Computed values

crystal, symmetry, method, linear specific heat coefficient at the r2SCAN level [mJ/(mol K²)]
La2Pt4Ga3, Cmce, r²SCAN with the coupling to phonons, 24.10
ZrTiC, "Imma, No. 74", r²SCAN with the coupling to phonons, 2.68
CaTh3P4, Cmmm, r²SCAN with the coupling to phonons, 8.75
La2ZnBi4, "P-4m2, No. 115", r²SCAN with the coupling to phonons, 6.48
NdGaC, "C2/m, No. 12", r²SCAN with the coupling to phonons, 1.30
LuNb2B4, "Immm, No. 71", r²SCAN with the coupling to phonons, 4.72
HfZr3O, "C2/m, No. 12", r²SCAN with the coupling to phonons, 7.82
Er2Ni2Cd, "P4/mbm, No. 127", r²SCAN with the coupling to phonons, 12.45